First-principles data

- monoclinic SnNiAg2 (No. 6): PET-OMat-S (machine-learned potential) GH 19.86 GPa, VRH-averaged elastic modulus E 55.17 GPa
- CdHfO2Se (P4/mmm): PET-OMat-S (machine-learned potential) GH 49.83 GPa, VRH-averaged elastic modulus E 128.0 GPa, single-crystal elastic constant C11 344.4 GPa, single-crystal elastic constant C12 76.83 GPa, single-crystal elastic constant C13 21.76 GPa, single-crystal elastic constant C33 110.4 GPa